Computed values

- GeScInTe₄ [Cmme]: PET-MAD-S 1.6 (machine-learned potential) G_Hill 22.02 GPa, Young's modulus E in the Hill approximation 56.06 GPa, maximum zone-centre vibrational frequency of the computational cell 230.6 cm⁻¹, energy difference ΔE with respect to the I4̄m2 ordered configuration -2.883 meV per atom
- LiPt [P6̄m2]: r²SCAN D(E) averaged from about 0.2 eV below to about 0.2 eV above EF 0.293 states/eV per atom, average Fermi velocity 9.236 10⁵ m/s